DFT results

At the PBEsol, Reuss's bound at 300 K level, LiTb4Ga6Al6 in Im-3m shows a Reuss-averaged bulk modulus at room temperature (PBEsol) of 69.6 GPa.
At the PBEsol, Reuss's bound at 300 K level, Mg₄B₆O₁₂Te in I-43m shows a Reuss-averaged bulk modulus at room temperature (PBEsol) of 160.6 GPa.
According to PBEsol, Reuss's bound at 300 K, β-Lu₂Si₂O₇ has a Reuss-averaged bulk modulus at room temperature (PBEsol) of 149.1 GPa.